DFT results

## YbZnPb, (10-10) thin film, about 8 Å thick
HSE12 results
DOS within ~0.2 eV of EF: 0.475 states/eV per atom

## Cr2Ti3NbN6 [P3m1]
r2SCAN+rVV10 results
DOS within ~0.4 eV of EF: 0.338 states/eV per atom
near-EF spin polarization: -5.72 %
highest spin magnetic moment among all atomic sites: 2.463 μB